Computed values

r²SCAN+rVV10 predicts that TlICl in I4/mmm, tetragonal has a band centre from the valence band top (filled shells, Cl 3p) of -2.14 eV. r²SCAN+rVV10 gives C8H18N4O6 in P21/c a distance to the next valence band of 0.00 eV.